Formula, Symmetry, System, Method, Remark, Result
β-Ga2O3, -, "Vac_{Ga}–S_{O} complex, on an Ga site with 4 O neighbours (mean 1.84 Å) and an O site with 4 Ga neighbours (mean 2.01 Å), total moment 1 μB at q = +2 and 0 μB at q = +1, metastable geometry at q = +2 and +1", HISS, it has rearranged away from the named sites; one charge is never the lowest (negative U); the same atoms are lower as another defect; the host also self-traps holes; such values missed their lab check, free-to-bound emission linewidth at 0 K (hole capture in charge state +1) 0.55 eV
an extra La atom in amorphous Si4O5N2, -, "charge +1, mean over cells' lowest sites", r²SCAN, a learned potential made the glass, total spin moment of the cell 0.0 μ_B
vacuum-separated HfO2 (112) slab containing 8 cation planes and constructed from the tetragonal structure (space group P42/nmc), -, "reference cell for hkl: 3.6 × 3.6 × 5.2 Å, adsorbate loading per face: 1 H2O per 36 Å²", r2SCAN+rVV10, not checked against measurements; it may have no barrier to the lower form; only metastable, "mean cation q_Bader (cation layer 1 from the surface, two-face average) 2.63 e; mean cation q_Bader (cation layer 2 from the surface, two-face average) 2.64 e; mean cation q_Bader (cation layer 3 from the surface, two-face average) 2.68 e; mean cation q_Bader (cation layer 4 from the surface, two-face average) 2.67 e"
stibnite Sb2S3, -, "Cr_{Sb}, at the 4c position, 5 × S at ⟨d⟩ = 2.70 Å", r2SCAN+rVV10, this charge state isn't settled, "shortest Cr–S bond length, q = +3 2.04 Å; off-center displacement of Cr (charge state +3) 0.82 Å"
the gas-phase protolysis Ga(CH3)3 + CH3CH(CH3)OH → Ga(CH3CH(CH3)O)(CH3)2 + CH4, -, -, transition-state theory with Eckart tunneling on ωB97M-V//ωB97X-D3(BJ), this method missed its lab check on rates, base-10 logarithm of the limiting high-pressure rate constant k∞ in cm³ molecule⁻¹ s⁻¹ at 100 °C -19.4; base-10 logarithm of the limiting high-pressure rate constant k∞ in cm³ molecule⁻¹ s⁻¹ at 200 °C -18.6; base-10 logarithm of the limiting high-pressure rate constant k∞ in cm³ molecule⁻¹ s⁻¹ at 300 °C -18.0; base-10 logarithm of the limiting high-pressure rate constant k∞ in cm³ molecule⁻¹ s⁻¹ at 400 °C -17.5
diamond cubic Si, Fd-3m, "Au on Si's site next to Ge on Si's site, charge 0, spin 3/2, about C3v symmetry, nucleus: Si with 4 Si at 2.35 to 2.36 Å, 5.91 Å from the atom with the most spin, mean of 3 alike", PBEsol on HSE06 geometries, the ground state is unsure; the isotropic part lacks core polarization, A_iso(²⁹Si) -7.70 MHz; anisotropic part b of the silicon-29 hyperfine interaction (where A∥ = a + 2b) -1.49 MHz
near-interface N vacancy with incorporated H in the Si3N4/Si(001) stack, -, "a-Si3N4 side of interface 1, d = 2.1 Å", r²SCAN, one site in one model; one charge is only metastable; the glass itself may hold the carrier; the passivant doesn't stay bonded at the defect; includes a wider rearrangement of the stack; the defect moves or rebonds away from this site; the same calculation in HSE06 missed its lab check, +2/0 CTL with respect to the VBM of Si -0.96 eV
"mono-H-terminated Ge(110), one H per top-layer Ge", -, "etch step (*Ge)(*GeH)2Ge• + HF(g) → (*Ge)(*GeH)2GeF + H(g) (the dangling bond taking F from HF), 1.36 nm² slab cell", r2SCAN+rVV10, not checked against measurements, reaction energy at infinite separation of both reactants and products 1.06 eV
CH2 on the (0001) surface of ruthenium precovered with 5.9 chlorine atoms per nm², -, slab cell with a surface area of 1.02 nm², rev-vdW-DF2, -, nearest surface Ru distance from adsorbate C 2.05 Å; nearest surface Ru distance from adsorbate H 1.79 Å; longest C–H bond in the adsorbed species 1.23 Å
Pca2_1 Hf0.5Zr0.5O2 (011) slab in vacuum (8 cation layers), -, "c-axis polarization, alternating hafnium and zirconium planes, H2O uptake of 4 per 37 Å² per side", r2SCAN on r2SCAN+rVV10 geometries, the same calculation in r2SCAN+rVV10 missed its lab check; includes the effect of the field from its faces' net charge; the bare film is only metastable, ΔE_ads per H2O vs. the bare slab (exothermic if negative) -1.231 eV
pristine Al(111), -, "ordered monolayer of the phosphonic acid C11H25O4P (R-PO(OH)2 → RPO3H* + ½ H2, R = 11-hydroxyundecyl), Γ = 3.63 molecules nm⁻², 1/cell", rev-vdW-DF2, this kind of calculation missed its lab check; such changes were mostly too negative; a thicker slab binds a little more weakly, change in work function after coating (Δφ) -0.84 eV
CHF3 adsorbed on fluorinated bixbyite Y2O3(111) with 3.1 bridging F per nm², -, "molecular adsorption, coverage 0.52 nm⁻²", r2SCAN+rVV10, -, minimum F-Y distance between adsorbate F and surface Y 2.61 Å; maximum adsorption-induced C–F bond length change 0.025 Å; maximum adsorption-induced C–H bond length change -0.002 Å